DFT results

With r2SCAN, we obtain for ordered Mg0.5Zn0.5Ag (Fm-3m) (remark: not checked against measurements) a PDOS_Zn-p(EF)/ΣPDOS(EF) of 17 %. With r2SCAN, we obtain for SrAu5 (P6/mmm) (remark: not checked against measurements) a Sr s-orbital share of the PDOS at EF of 8 %, a PDOS_Sr-p(EF)/ΣPDOS(EF) of 2 %, a percentage Sr d character of the projected density of states at the Fermi level of 6 %, an Au s-orbital share of the PDOS at EF of 38 %, a PDOS_Au-p(EF)/ΣPDOS(EF) of 22 % and a percentage Au d character of the projected density of states at the Fermi level of 25 %. With r2SCAN, we obtain for yttrium cobalt silicide (YCo2Si2) (I4/mmm) (remark: not checked against measurements) an Y s-orbital share of the PDOS at EF of 1 %, a PDOS_Y-p(EF)/ΣPDOS(EF) of 1 %, a percentage Y d character of the projected density of states at the Fermi level of 20 %, a Co s-orbital share of the PDOS at EF of 1 %, a PDOS_Co-p(EF)/ΣPDOS(EF) of 3 % and a percentage Co d character of the projected density of states at the Fermi level of 55 %. Calculations on C14 ScOs2 with r2SCAN (remark: not checked against measurements) yield a Sc s-orbital share of the PDOS at EF of 2 %, a PDOS_Sc-p(EF)/ΣPDOS(EF) of 1 %, a percentage Sc d character of the projected density of states at the Fermi level of 18 %, an Os s-orbital share of the PDOS at EF of 2 %, a PDOS_Os-p(EF)/ΣPDOS(EF) of 3 % and a percentage Os d character of the projected density of states at the Fermi level of 73 %.